Simulation summary

Within r²SCAN+rVV10, the (001) surface of NiAsSe (Pmn21) (no spin) is found to have a surface energy per unit area of 0.82 J m-2.
the AuMgLi(311) surface (F-43m) was studied in DFT-r2SCAN (remark: perhaps lowered by a distortion), where its surface energy per unit area equals 0.58 J m-2.
AlGeTaO6 (P42nm) was studied in DFT-HSE06, where its computed Eg (direct) equals 3.79 eV and its computed band gap including spin-orbit coupling equals 3.79 eV.
Within DFT-r2SCAN, Ga2Co5Ge2 (R-3m) is found to have a mean atomic volume of 12.5 Å^3/atom.
Within DFT-r2SCAN, the Y3La2Ge3(11-22) surface (P63/mcm) is found to have a workfunction of 3.04 eV.
Within DFT-r2SCAN, the Cu2Rb2TeS(100) surface (P21/m) is found to have a valence band maximum below the vacuum level of 3.48 eV.
La4Si4O13 (P-1) was studied in DFT-r2SCAN, where its formation enthalpy equals -3.40 eV per atom.
Be2Y (P6/mmm) was studied in r²SCAN+rVV10, where its mean atomic volume equals 16.8 Å^3/atom.